According to HSE06 on r²SCAN+rVV10 geometries, tetragonal (P42/nmc) ZrO2 with Sr on 3.12% of the cation sites and Ta on 6.25% of the cation sites (stress-free, one quasi-random Zr29Ta2SrO64 cell) (remark: not checked against measurements) has an offset of the highest occupied level from that of the polar Pca2_1 phase, aligned at the anions of -0.13 eV and a ΔEC relative to the polar Pca21 phase (aligned at the anions) of 0.14 eV.
According to rev-vdW-DF2//r²SCAN+rVV10, the reaction In* + 3 F* + PEt3(g) → In vacancy + InF3(PEt3)(g) at a top In atom (originally bonded to 3 O and 3 F) on F-covered bixbyite In₂O₃(111) with 3.4 F atoms per nm² (surface unit cell of 1.78 nm²) (remark: not checked against measurements) has an overall reaction energy, normalized per atom removed of 3.80 eV.
At the HSE06 (partly with r²SCAN force constants) + T-matrix and Boltzmann transport level, Cu on Mg's site in MgO (Fm-3m) (neutral, 1 unpaired electron, 1e20 defects/cm³) (remark: the same calculation in r2SCAN missed its lab check; leaves out scattering by the defect's spin or reorientation; from a small supercell, whose images affect the defect strongly) shows a mean phonon-defect scattering rate τ⁻¹ at 2 THz from the mass perturbation VM alone of 0.29 ns⁻¹, a mean phonon-defect scattering rate τ⁻¹ at 3 THz from the mass perturbation VM alone of 2.1 ns⁻¹, a mean phonon-defect scattering rate τ⁻¹ at 4 THz from the mass perturbation VM alone of 12 ns⁻¹, a mean phonon-defect scattering rate τ⁻¹ at 6 THz from the mass perturbation VM alone of 170 ns⁻¹, a mean phonon-defect scattering rate τ⁻¹ at 8 THz from the mass perturbation VM alone of 37 ns⁻¹ and a mean phonon-defect scattering rate τ⁻¹ at 12 THz from the mass perturbation VM alone of 18 ns⁻¹.
According to PBEsol on HSE06 geometries, Hf on Al's site next to Mg on Al's site in theta-Al2O3 (C2/m) (charge -1, spin 1/2, on the Al site with 6 O at a mean 1.93 Å and the Al site with 6 O at a mean 1.93 Å, about C1 symmetry, nucleus: Al with 4 O at 1.75 to 1.80 Å, 3.01 Å from the atom with the most spin) has an aluminum-27 nuclear quadrupole coupling eQV_zz/h of -5.46 MHz and a net unpaired spin inside the atomic Voronoi polyhedron of 0.091 electrons.
At the r²SCAN+rVV10 level, Ca and Nb co-doped wurtzite GaN (8.33% and 4.17% of cation sites, respectively) (relaxed lattice parameters and positions (zero stress), one Ga₄₂Ca₄Nb₂N₄₈ SQS, no configurational averaging) shows a CN_eff(Ga) of 3.9, an average length of bonds to Ga of 1.951 Å, a CN_eff(Ca) of 4.0, an average length of bonds to Ca of 2.251 Å, a CN_eff(Nb) of 3.8 and an average length of bonds to Nb of 1.943 Å.
At the RPBE//r²SCAN+rVV10 level, initially bare rutile GeO2(110), after replacing 8.4 O per nm² by S (surface unit cell of 1.07 nm²) (remark: a rebuilt layer, which a real surface needn't reach; sensitive to the slab's thickness) shows a vacuum level offset between the modified and unmodified surfaces (modified minus unmodified), referenced to the bulk-like region of the slab of 0.16 eV.
According to r2SCAN meta-GGA, the 13 non-hydroxyl O atoms (those within 4 Å of the defect) at interstitial H (charge -1; as a hydroxyl; nearest metals Zn at 2.5 Å, Zn at 2.5 Å, Zn at 2.5 Å, Zn at 2.8 Å and Ga at 3.2 Å) in amorphous InGaZnO_x (In/Ga/Zn molar ratio 1/1/4) (remark: not checked against measurements; a learned potential made the glass; it may ionize in a larger cell; metals trap two of the electrons, and in HSE06 such forms are almost never as stable as charge +1; without the cell's charged background, about 0.2 eV higher per unit of positive charge) has an initial-state ⟨EB(defect) − EB(no defect)⟩ for the O 1s level of the same atoms of 0.02 eV.
According to HSE06 hybrid DFT, a Si–Li defect pair (Si(Ga)–Li(Ga)) in Ga1 N1 (charge +1, spin 1, about C1 symmetry, nucleus: Ga with 4 N at 1.92 to 1.95 Å, 1.95 Å from the atom with the most spin) (remark: the isotropic part lacks core polarization) has a ⁶⁹Ga isotropic hyperfine coupling of -52.3 MHz and a dipolar hyperfine coupling T(⁶⁹Ga) (A∥ = A_iso + 2T) of 0.71 MHz.
At the optB88-vdW on rev-vdW-DF2 geometries level, an ordered monolayer of the amine C8H19N (R-NH2 → RNH2*, R = octyl) on clean platinum (111) surface (3.75 molecules/nm², 1 per cell) (remark: this kind of calculation missed its lab check; such changes were mostly too negative; noisy by about 0.05 eV) shows a Φ_coated − Φ_uncoated of -3.15 eV.
According to r²SCAN+rVV10//rev-vdW-DF2, acac ligand loss from Al(CH₃CH(CH₂)CH₃)2(acac)* to give Al(CH₃CH(CH₂)CH₃)2* and acac* on the Al/Ru termination of RuAl(110) (acac: acetylacetonate) (remark: this method puts whole depositions too far uphill; the slab's lower magnetic state isn't used) has a reaction energy E_rxn, non-interacting separate adsorbates of 0.33 eV.
At the HISS level, C on Ga's site with added H near the interface of SiO2 on the polar faces of GaN (3.7 Å into the GaN from interface 1, the Ga face, (0001), of GaN against SiO2) (remark: one site in one model; the passivant doesn't stay bonded at the defect; the same calculation in HSE06 missed its lab check) shows a +2/0 CTL relative to the GaN VBM of 2.23 eV.
According to DFT (PBEsol), interfacial Ga in the Cu(111)/Ta-TaN(0001) coincidence interface (Ta-terminated TaN, WC structure type) (one solute per 0.66 nm² of interface, lattice-matched at 4:3 surface cells with a 30° twist, mismatch strain of -0.6% and -0.6% taken up by TaN) (remark: not checked against measurements; an idealized interface, with no sites tried inside the TaN) has a solute segregation energy to the lowest-energy site from a substitutional site in bulk Cu (negative if bound) of -0.19 eV.
At the ωB97M-V//ωB97X-D3(BJ) level, the gas-phase protolysis Sc(Me-amd)Cp2 + N2H4 → Sc(Me-amd)(NH2NH)Cp + CpH (Me-amd: N,N'-dimethylacetamidinate) shows a transmission coefficient κ (Eckart tunneling, highest TS, 100 °C) of 2, a transmission coefficient κ (Eckart tunneling, highest TS, 200 °C) of 1.5, a transmission coefficient κ (Eckart tunneling, highest TS, 300 °C) of 1.3 and a transmission coefficient κ (Eckart tunneling, highest TS, 400 °C) of 1.2.
At the HSE06 on r²SCAN geometries level, an O atom (bonded to 2 In and 1 Ga; 2.97 Å from the defect) (the lower in coupling of 2 such) at an O vacancy (charge +2; the missing O was bonded to 1 In and 2 Ga; nearest metals Ga at 1.7 Å, Ga at 1.8 Å, In at 2.1 Å, Ga at 2.9 Å and Ga at 3.2 Å) in amorphous oxide of In and Ga in the atomic ratio 1:1 (remark: such values missed their lab check; a learned potential made the glass; includes a lasting rearrangement of the glass) shows a ¹⁷O quadrupolar coupling constant C_Q of 5.69 MHz.
According to DLPNO-CCSD(T)/CBS//B3LYP-D4 plus ωB97M-V/SMD solvation, Si-Si scission by HF₂⁻(aq) (Si model cluster: SiH(SiH₃)₂-SiH₃) (explicit solvation by 2 further H2O, 1 mol dm⁻³ etchant, by an associative mechanism) (remark: this method missed its lab check) has a relative Gibbs energy of the post-reaction complex (25 °C, separated reactants as zero) of -46.2 kJ/mol.
According to r²SCAN on HSE06 geometries, Al on Si's site next to interstitial H in HfSiO4 (I41/amd) (charge +1, spin 1/2, about C1 symmetry, nucleus: O with 1 Al at 1.81 Å and 2 Hf at 2.20 to 2.33 Å, with the most spin) has a nuclear quadrupole coupling constant of ¹⁷O of -11.1 MHz and a net unpaired spin inside the atomic Voronoi polyhedron of 0.674 electrons.
According to DD-RSH-CAM, a substitutional Au impurity at the Ge site in alpha-GeSe has a shortest Au–Se bond length, q = 0 of 2.45 Å, an Au dopant offset from the lattice site at q = 0 of 0.85 Å, a shortest Au–Se bond length, q = -1 of 2.48 Å, an Au dopant offset from the lattice site at q = -1 of 0.92 Å, a shortest Au–Ge bond length, q = -3 of 2.53 Å and an Au dopant offset from the lattice site at q = -3 of 0.80 Å.
At the optB88-vdW//rev-vdW-DF2 level, the reaction Ir(CO)* → Ir* + CO* on Si-terminated IrSi(011) (axes b < a < c) precovered with 15.3 Si per nm² (1.57 nm² cell) (remark: the same calculation in rev-vdW-DF2 missed its lab check on clean surfaces' barriers; the surface itself rearranges; an adsorbed state may be short-lived; the barrier may be far too high, as the path may not begin at the reactant's lowest pose; the layer is metastable; only an estimate, as no saddle converged) shows an ETS − E(separately adsorbed products) of 0.35 eV.
According to r2SCAN meta-GGA, the 108 O atoms in amorphous In-Ga oxide (In:Ga = 2:1) (defect-free, quenched sample 3) (remark: not checked against measurements; a learned potential made the glass) has an atom-to-atom spread (1σ) of the initial-state O 1s shift of 0.39 eV, a most negative O 1s core-level binding-energy shift from the average (initial-state approximation) of -0.78 eV and a ΔBE_max(O 1s) (initial-state approximation, referenced to the site average) of 1.18 eV.
At the LC-ωPBE-D3(BJ)/SMD//B3LYP-D4 level, the cleavage of the W–O bond by HF in water for the WO₂(OH)-OWO₂OH cluster model of WO₃ (3 additional explicit waters, etchant concentration 1 mol/L, via initial coordination of the entering group to the metal) (remark: this method missed its lab check; the change with temperature is unreliable; the metal has fewer neighbors than in many solids, so may react far more easily than its film; the metal may hold too few waters; ωB97M-V's barriers on metals are below measured ones; forms with a further bridge, which can be much lower, were left out) shows a log10 of the pseudo-first-order Eyring rate constant per bond in s⁻¹ at 80 °C and 1 mol/L etchant of 5.1.
According to harmonic transition-state theory on rev-vdW-DF2, the reaction Al(CH3)2* + RhCl(CO)2* → Al(CH3)2Cl* + Rh(CO)2* on Rh(211) (remark: this method missed its lab check on barriers; further bonds break past the saddle) has a log10 of the site-normalized forward rate constant in s⁻¹ at unit coverages, 200 °C of 9.9, a log10 of the site-normalized forward rate constant in s⁻¹ at unit coverages, 300 °C of 10.3, a log10 of the site-normalized forward rate constant in s⁻¹ at unit coverages, 400 °C of 10.6 and a base-10 logarithm of the per-site reverse rate constant in s⁻¹ at 300 °C and unit coverages of 10.0.
At the DFT (PBEsol) level, Mg/W co-substituted Pca2₁ HfO₂ (Mg on 3.12% of cation sites, W on 3.12% of cation sites) (stress-free, one SQS (Hf₃₀MgWO₆₄), homogeneous switching, polar layers become spacers and spacers become polar) (remark: the same calculation in r2SCAN+rVV10 missed its lab check; real films switch at far lower fields) shows an intrinsic coercive field from max. dE/dP along the path, forward switching of 13.3 MV/cm and a backward-switching intrinsic Ec, from the steepest gradient of the energy–polarization path of 13.1 MV/cm.
At the DFT (PBEsol) level, a 4-atom Bi cluster on β-Si₃N₄(101̄0) with 4.5 NH₂ and 4.5 NH per nm² (adsorbed without reacting with the surface) (remark: the same calculation in r2SCAN+rVV10 missed its lab check) shows a relative energy of the upright or heaped isomer with respect to the flat-lying isomer of -1.24 eV.
According to r2SCAN meta-GGA, an O atom (bonded to 3 In and 1 Zn; to 2 In, 1 Ga and 1 Zn without the defect; 2.14 Å from the defect) at an O vacancy holding one H (charge +1; as H on metal; the missing O was bonded to 3 In and 1 Zn; nearest metals In at 1.8 Å, Zn at 2.0 Å, In at 2.2 Å, Ga at 3.5 Å and Zn at 3.7 Å) in amorphous InGaZnO_x (In/Ga/Zn molar ratio 2/1/2) (remark: such values missed their lab check; a learned potential made the glass; includes a lasting rearrangement of the glass) has a ¹⁷O quadrupolar coupling constant C_Q of 2.03 MHz and an EFG asymmetry parameter η of 0.55.
According to r²SCAN + T-matrix and Boltzmann transport, interstitial N in wurtzite BeO (P63mc) (charge -1, no free-carrier scattering, 1e20 defects/cm³, averaged over directions) (remark: this method missed its lab check on dopants that give free carriers; the defect's scattering is probably a little low) has a phononic thermal conductivity kph at 200 K of 215 W/(m K), a phononic thermal conductivity kph at 400 K of 126 W/(m K) and a phononic thermal conductivity kph at 600 K of 90.9 W/(m K).
According to ωB97M-V//ωB97X-D3(BJ), gaseous MoCpCl3 has a ground-state spin degeneracy 2S+1 of 3.
According to r2SCAN meta-GGA, an O atom (bonded to 3 Ga and 1 Zn; to 2 Ga and 1 Zn without the defect; 2.47 Å from the defect) at interstitial H (charge -1; as H on metal; nearest metals Ga at 1.7 Å, Zn at 1.9 Å, Zn at 2.6 Å, Ga at 3.1 Å and Ga at 3.3 Å) in amorphous InGaZnO_x (In/Ga/Zn molar ratio 1/4/1) (remark: such values missed their lab check; a learned potential made the glass; usually not the lowest form at this charge) has a ¹⁷O quadrupolar coupling constant C_Q of 3.20 MHz and an EFG asymmetry parameter η of 0.64.
According to optB88-vdW//rev-vdW-DF2, the dissociation of adsorbed CH₃CH(CH₃)OH into adsorbed CH₃CH(CH₃)O and H on CH₂CHCH₂-precovered Ru(0001) (2.9 CH₂CHCH₂ per nm²) (1.02 nm² surface supercell) (remark: the same calculation in rev-vdW-DF2 missed its lab check on clean surfaces' barriers; it binds differently on the clean surface) has a ΔETS relative to the clean surface (gas-phase reference for both) of -0.06 eV.
According to rev-vdW-DF2, the reaction SiH3CH3* → SiH2CH3* + H* on Ni/Si-terminated NiSi(111) precovered with 1.9 dmap per nm² (1.54 nm² cell, dmap: 1-dimethylamino-2-propoxide) (remark: this method missed its lab check on clean surfaces' barriers; the layer rearranges into a lower form than its reference; the layer has a lower arrangement that the search missed; the saddle has no imaginary mode on a rigid slab; the barrier may be too low, as DFT didn't follow the whole path; the top lies below the separated reactants or products) has an ETS − E(separately adsorbed products) of 1.17 eV.
At the LAK on r²SCAN geometries level, a Zn atom (bonded to 5 O; 3.50 Å from the defect) at interstitial H (charge +1; as a hydroxyl; nearest metals In at 2.5 Å, In at 2.6 Å, In at 2.6 Å, In at 2.7 Å and Ga at 2.8 Å) in amorphous InGaZnO_x (In/Ga/Zn molar ratio 4/1/1) (remark: such values missed their lab check; a learned potential made the glass; the sign means little, as η is near 1) shows a QCC C_Q for Zn-67 of -18.8 MHz.
At the r2SCAN meta-GGA level, F trapped at a vacancy of C in MoC (P-6m2) (F next to 6 Mo and 8 C, including the vacancy's formation, F taken from F2 gas, removed C referred to the pure element) (remark: not checked against measurements) shows an E_sol (no ZPE) of -0.77 eV and a solution energy E_sol including zero-point energy of -0.73 eV.
At the r2SCAN meta-GGA level, N on O's site next to Zn on Ga's site in β-Ga2O3 (C2/m) (charge +2, at a 4-fold site of Ga and a 3-fold site of O, C1 symmetry) shows a length of the defect's N-O bond of 1.275 Å and a total spin moment m_spin of 2 μ_B.